Simulation summary

r2SCAN shifted to the HSE06 gap run on SnSrLi₂S₄ (space group I4̄2m, No. 121) finished: onset of direct absorption at 1 per μm = 4.12 eV, computed onset above band gap = 0.49 eV, onset of direct absorption at 10 per μm = 4.29 eV, direct absorption at 589 nm = 0.00 per μm, efficiency of an ideal solar cell 0.5 μm thick by direct absorption = 0.0 %
r2SCAN shifted to the HSE06 gap run on Hf₃Sc₄O₁₂ (space group P1, No. 1) finished: onset of direct absorption at 1 per μm = 6.15 eV, computed onset above band gap = 0.15 eV, onset of direct absorption at 10 per μm = 6.43 eV, direct absorption at 589 nm = 0.00 per μm, efficiency of an ideal solar cell 0.5 μm thick by direct absorption = 0.0 %
r2SCAN shifted to the HSE06 gap run on In₂SiF₆ (space group P3̄m1, No. 164) finished: onset of direct absorption at 1 per μm = 4.94 eV, computed onset above band gap = 0.12 eV, onset of direct absorption at 10 per μm = 4.98 eV, direct absorption at 589 nm = 0.00 per μm, efficiency of an ideal solar cell 0.5 μm thick by direct absorption = 0.0 %
r2SCAN+rVV10 shifted to the HSE06 gap run on NpAc₂K₂S₆ (space group C2/m, No. 12) finished: onset of direct absorption at 1 per μm = 2.90 eV, computed onset above band gap = 0.10 eV, onset of direct absorption at 10 per μm = 4.01 eV, direct absorption at 589 nm = 0.00 per μm, efficiency of an ideal solar cell 0.5 μm thick by direct absorption = 4.0 %
r2SCAN+rVV10 shifted to the HSE06 gap run on C22H16Cd2N6O8 (space group P-1) finished: onset of direct absorption at 1 per μm = 2.93 eV, computed onset above band gap = 0.12 eV, onset of direct absorption at 10 per μm = 3.09 eV, direct absorption at 589 nm = 0.00 per μm, efficiency of an ideal solar cell 0.5 μm thick by direct absorption = 4.5 %
r2SCAN shifted to the HSE06 gap run on InTlF₄ (space group C2/c, No. 15) finished: onset of direct absorption at 1 per μm = 5.22 eV, computed onset above band gap = 1.22 eV, onset of direct absorption at 10 per μm = 5.58 eV, direct absorption at 589 nm = 0.00 per μm, efficiency of an ideal solar cell 0.5 μm thick by direct absorption = 0.0 %
r2SCAN shifted to the HSE06 gap run on Lu₆BaGe₇O₂₄ (space group P2₁/m, No. 11) finished: onset of direct absorption at 1 per μm = 5.64 eV, computed onset above band gap = 0.10 eV, onset of direct absorption at 10 per μm = 6.75 eV, direct absorption at 589 nm = 0.00 per μm, efficiency of an ideal solar cell 0.5 μm thick by direct absorption = 0.0 %
r2SCAN shifted to the HSE06 gap run on BiLuO₃ (space group C2/c, No. 15) finished: onset of direct absorption at 1 per μm = 4.37 eV, computed onset above band gap = 0.27 eV, onset of direct absorption at 10 per μm = 4.76 eV, direct absorption at 589 nm = 0.00 per μm, efficiency of an ideal solar cell 0.5 μm thick by direct absorption = 0.0 %
r2SCAN shifted to the HSE06 gap run on brannerite-type magnesium metavanadate finished: onset of direct absorption at 1 per μm = 4.17 eV, computed onset above band gap = 0.01 eV, onset of direct absorption at 10 per μm = 4.38 eV, direct absorption at 589 nm = 0.00 per μm, efficiency of an ideal solar cell 0.5 μm thick by direct absorption = 0.0 %
r2SCAN+U shifted to the HSE06 gap run on Pb2CrF7 (space group P21/c) finished: onset of direct absorption at 1 per μm = 5.27 eV, computed onset above band gap = 0.19 eV, onset of direct absorption at 10 per μm = 6.75 eV, direct absorption at 589 nm = 0.00 per μm, efficiency of an ideal solar cell 0.5 μm thick by direct absorption = 0.0 %
r2SCAN shifted to the HSE06 gap run on copper(II) tantalate (space group Pmmm, No. 47) finished: onset of direct absorption at 1 per μm = 3.65 eV, computed onset above band gap = 0.42 eV, onset of direct absorption at 10 per μm = 4.70 eV, direct absorption at 589 nm = 0.00 per μm, efficiency of an ideal solar cell 0.5 μm thick by direct absorption = 0.8 %
r2SCAN shifted to the HSE06 gap run on TiBeNa₂S₄ (space group I4̄, No. 82) finished: onset of direct absorption at 1 per μm = 3.39 eV, computed onset above band gap = 0.13 eV, onset of direct absorption at 10 per μm = 3.52 eV, direct absorption at 589 nm = 0.00 per μm, efficiency of an ideal solar cell 0.5 μm thick by direct absorption = 1.7 %
r2SCAN+rVV10 shifted to the HSE06 gap run on Rb2PbHgCl6 (space group R-3) finished: onset of direct absorption at 1 per μm = 3.36 eV, computed onset above band gap = 0.78 eV, onset of direct absorption at 10 per μm = 3.36 eV, direct absorption at 589 nm = 0.00 per μm, efficiency of an ideal solar cell 0.5 μm thick by direct absorption = 1.4 %
r2SCAN+rVV10 shifted to the HSE06 gap run on PaIn₂PbBr₈ (space group P2/m, No. 10) finished: onset of direct absorption at 1 per μm = 3.74 eV, computed onset above band gap = 0.92 eV, onset of direct absorption at 10 per μm = 4.27 eV, direct absorption at 589 nm = 0.00 per μm, efficiency of an ideal solar cell 0.5 μm thick by direct absorption = 0.6 %
r2SCAN shifted to the HSE06 gap run on KYb(CO3)2 (space group C2/c) finished: onset of direct absorption at 1 per μm = 4.09 eV, computed onset above band gap = 0.01 eV, onset of direct absorption at 10 per μm = 4.17 eV, direct absorption at 589 nm = 0.00 per μm, efficiency of an ideal solar cell 0.5 μm thick by direct absorption = 0.0 %
r2SCAN+rVV10 shifted to the HSE06 gap run on ErRbGeBr₆ (space group P312, No. 149) (remark: 4f levels left out) finished: onset of direct absorption at 1 per μm = 4.38 eV, computed onset above band gap = 0.00 eV, onset of direct absorption at 10 per μm = 4.48 eV, direct absorption at 589 nm = 0.00 per μm, efficiency of an ideal solar cell 0.5 μm thick by direct absorption = 0.0 %
r2SCAN+U+rVV10 shifted to the HSE06 gap run on AlMnCl₅ (space group C2/c, No. 15) finished: onset of direct absorption at 1 per μm = 5.41 eV, computed onset above band gap = 0.20 eV, onset of direct absorption at 10 per μm = 5.54 eV, direct absorption at 589 nm = 0.00 per μm, efficiency of an ideal solar cell 0.5 μm thick by direct absorption = 0.0 %
r2SCAN+U shifted to the HSE06 gap run on Cs2TiF5 (space group Pmmm) finished: onset of direct absorption at 1 per μm = 5.23 eV, computed onset above band gap = 1.97 eV, onset of direct absorption at 10 per μm = 7.99 eV, direct absorption at 589 nm = 0.00 per μm, efficiency of an ideal solar cell 0.5 μm thick by direct absorption = 0.0 %
r2SCAN shifted to the HSE06 gap run on HgMgP₂O₇ (space group P1̄, No. 2) finished: onset of direct absorption at 1 per μm = 4.63 eV, computed onset above band gap = 0.72 eV, onset of direct absorption at 10 per μm = 5.50 eV, direct absorption at 589 nm = 0.00 per μm, efficiency of an ideal solar cell 0.5 μm thick by direct absorption = 0.0 %
r2SCAN+U shifted to the HSE06 gap run on BaNiSe₂O₈ (space group R3̄, No. 148) finished: onset of direct absorption at 1 per μm = 5.85 eV, computed onset above band gap = 0.71 eV, onset of direct absorption at 10 per μm = 6.32 eV, direct absorption at 589 nm = 0.00 per μm, efficiency of an ideal solar cell 0.5 μm thick by direct absorption = 0.0 %
r2SCAN+U shifted to the HSE06 gap run on LiCrSnF6 (space group P312) finished: onset of direct absorption at 1 per μm = 4.68 eV, computed onset above band gap = 0.42 eV, onset of direct absorption at 10 per μm = 4.71 eV, direct absorption at 589 nm = 0.00 per μm, efficiency of an ideal solar cell 0.5 μm thick by direct absorption = 0.0 %
r2SCAN+rVV10 shifted to the HSE06 gap run on C₁₃H₁₂N₂O₄ (space group P2₁, No. 4) finished: onset of direct absorption at 1 per μm = 3.86 eV, computed onset above band gap = 0.01 eV, onset of direct absorption at 10 per μm = 3.90 eV, direct absorption at 589 nm = 0.00 per μm, efficiency of an ideal solar cell 0.5 μm thick by direct absorption = 0.1 %
r2SCAN shifted to the HSE06 gap run on AgCaPO₄ (space group Cmcm, No. 63) finished: onset of direct absorption at 1 per μm = 4.96 eV, computed onset above band gap = 1.17 eV, onset of direct absorption at 10 per μm = 6.63 eV, direct absorption at 589 nm = 0.00 per μm, efficiency of an ideal solar cell 0.5 μm thick by direct absorption = 0.0 %
r2SCAN shifted to the HSE06 gap run on PuNa₆O₆ (space group R3̄, No. 148) finished: onset of direct absorption at 1 per μm = 2.77 eV, computed onset above band gap = 0.06 eV, onset of direct absorption at 10 per μm = 4.22 eV, direct absorption at 589 nm = 0.00 per μm, efficiency of an ideal solar cell 0.5 μm thick by direct absorption = 2.6 %
r2SCAN+U+rVV10 shifted to the HSE06 gap run on MnCs₃I₅ (space group I4/mcm, No. 140) finished: onset of direct absorption at 1 per μm = 4.40 eV, computed onset above band gap = 0.23 eV, onset of direct absorption at 10 per μm = 5.07 eV, direct absorption at 589 nm = 0.00 per μm, efficiency of an ideal solar cell 0.5 μm thick by direct absorption = 0.0 %
r2SCAN shifted to the HSE06 gap run on CaScO₄B (space group Pnma, No. 62) finished: onset of direct absorption at 1 per μm = 6.39 eV, computed onset above band gap = 0.20 eV, onset of direct absorption at 10 per μm = 6.73 eV, direct absorption at 589 nm = 0.00 per μm, efficiency of an ideal solar cell 0.5 μm thick by direct absorption = 0.0 %
r2SCAN+U shifted to the HSE06 gap run on CrInSr₃O₆ (space group R3̄c, No. 167) finished: onset of direct absorption at 1 per μm = 4.63 eV, computed onset above band gap = 0.83 eV, onset of direct absorption at 10 per μm = 5.11 eV, direct absorption at 589 nm = 0.00 per μm, efficiency of an ideal solar cell 0.5 μm thick by direct absorption = 0.0 %
r2SCAN shifted to the HSE06 gap run on Al₂Ga₂GeO₈ (space group C2/m, No. 12) finished: onset of direct absorption at 1 per μm = 5.48 eV, computed onset above band gap = 0.51 eV, onset of direct absorption at 10 per μm = 6.18 eV, direct absorption at 589 nm = 0.00 per μm, efficiency of an ideal solar cell 0.5 μm thick by direct absorption = 0.0 %
r2SCAN+rVV10 shifted to the HSE06 gap run on CaHAsO4·H2O (space group Pbcn) finished: onset of direct absorption at 1 per μm = 6.52 eV, computed onset above band gap = 0.24 eV, onset of direct absorption at 10 per μm = 7.18 eV, direct absorption at 589 nm = 0.00 per μm, efficiency of an ideal solar cell 0.5 μm thick by direct absorption = 0.0 %
r2SCAN+rVV10 shifted to the HSE06 gap run on K₂Ge₂Se₅ (space group P2₁/m, No. 11) finished: onset of direct absorption at 1 per μm = 3.08 eV, computed onset above band gap = 0.15 eV, onset of direct absorption at 10 per μm = 3.34 eV, direct absorption at 589 nm = 0.00 per μm, efficiency of an ideal solar cell 0.5 μm thick by direct absorption = 3.8 %
r2SCAN+rVV10 shifted to the HSE06 gap run on Ca₂SiSe₄ (space group P2₁/m, No. 11) finished: onset of direct absorption at 1 per μm = 3.30 eV, computed onset above band gap = 0.51 eV, onset of direct absorption at 10 per μm = 3.96 eV, direct absorption at 589 nm = 0.00 per μm, efficiency of an ideal solar cell 0.5 μm thick by direct absorption = 2.4 %
r2SCAN shifted to the HSE06 gap with spin–orbit coupling run on MgPbSi₂O₆ (space group C2/c, No. 15) finished: onset of direct absorption at 1 per μm = 4.81 eV, computed onset above band gap = 0.01 eV, onset of direct absorption at 10 per μm = 5.28 eV, direct absorption at 589 nm = 0.00 per μm, efficiency of an ideal solar cell 0.5 μm thick by direct absorption = 0.0 %